DFT results

MnVP4O14 in P1, triclinic by r²SCAN+U -> local magnetic moment on Mn 3.36 μB, local magnetic moment on V 0.04 μB
C14 Fe2Ti by DFT-r2SCAN -> local magnetic moment on Ti -1.03 μB
chalconatronite (Na2Cu(CO3)2·3H2O) by r²SCAN+rVV10 -> local magnetic moment on Cu 0.67 μB
PuRb2As2O6 in C2/m, monoclinic by DFT-r2SCAN -> local magnetic moment on Pu 3.57 μB
CrO2 in Pnma by r²SCAN+U -> local magnetic moment on Cr 1.88 μB
CrTi4Se8 in R-3m by DFT-r2SCAN -> local magnetic moment on Cr 3.60 μB
VW3P6O24 in P1, triclinic by r²SCAN+U -> local magnetic moment on V 1.54 μB
RhCuSr2O6 in I4/m, tetragonal by DFT-r2SCAN -> local magnetic moment on Cu 0.78 μB, local magnetic moment on Rh 1.16 μB